{"compound": "Ta4Ge", "space_group": "I4/mmm", "method": "r2SCAN", "volume per atom [Å³ per atom]": 17.7}
{"compound": "Pd2 Se4 Ta1", "space_group": "Pnma", "method": "r²SCAN+rVV10", "calculated density [g cm⁻³]": 7.87, "N(EF) [per eV per atom]": 0.04}
{"compound": "Ag2 Ge1 O3", "space_group": "Cmc21", "system": "(100) slab", "method": "r2SCAN", "IP [eV]": 5.86}
{"compound": "Fe1 O2 Zn1", "space_group": "Cm", "method": "r²SCAN+U", "largest site-resolved magnetic moment [μ_B]": 3.28, "μ0M [T]": 0.00, "lowest energy among non-FM spin configurations, referenced to FM [meV per magnetic atom]": -71}
{"compound": "Bi2 Mg8 Te5", "space_group": "P3m1", "system": "(11-23) slab", "method": "r²SCAN+rVV10", "surface formation energy [J m-2]": 0.56}
{"compound": "CoSn2Si2", "space_group": "C2/m", "method": "r2SCAN", "calculated density [g cm⁻³]": 6.06, "formation energy with respect to competing phases [meV per atom]": 95, "atomization energy per atom [eV/atom]": 4.26, "N(EF) [per eV per atom]": 0.33}
{"compound": "O4 Ta1 V1", "space_group": "I41md", "method": "r²SCAN+U", "shear modulus [GPa]": 105, "modulus of elasticity in tension [GPa]": 274}
{"compound": "Ge1 Mn1 N3 Zr1", "space_group": "P4/nmm", "method": "r2SCAN", "volume per atom [Å³ per atom]": 11.9}
{"compound": "Li10 Mn1 O6", "space_group": "Pnma", "method": "r²SCAN+U", "magnetization M [μB/atom]": 0.00}
{"compound": "Cs10 Ga9 H4 Mn1 O24", "space_group": "P1", "method": "HSE06", "calculated VBM–CBM gap [eV]": 1.61}
{"compound": "Cr1 Hf1 Mn3 Ti1", "space_group": "P63mc", "method": "r2SCAN", "magnetization M [μB/atom]": 0.61}
{"compound": "Cr1 La1 O3", "space_group": "Imma", "observed": "Cr1 La1 O3 (Pnma): density = 6770 kg/m³ (298 K, from lattice constants)", "method": "r²SCAN+U", "calculated density [g cm⁻³]": 6.75, "formation energy with respect to competing phases [meV per atom]": -125}
{"compound": "Hg1 Na1 Ti1", "space_group": "P21/m", "method": "r2SCAN", "largest site-resolved magnetic moment [μ_B]": 0.85, "μ0M [T]": 0.00, "absolute DOS spin polarization at EF [%]": 0.00, "lowest energy among non-FM spin configurations, referenced to FM [meV per magnetic atom]": -26}
{"compound": "Al1 O4 P1", "space_group": "Fd-3m", "system": "(310) slab", "method": "r2SCAN", "remark": "perhaps lowered by a distortion", "surface formation energy [J m-2]": 1.06}
{"compound": "Cr1 Fe1 H1 K1 O9 V2", "space_group": "P21/m", "method": "r2SCAN", "calculated density [g cm⁻³]": 3.42, "atomization energy per atom [eV/atom]": 5.31}
{"compound": "La2PNSe4", "space_group": "P21", "method": "r²SCAN+rVV10", "calculated VBM–CBM gap [eV]": 0.81}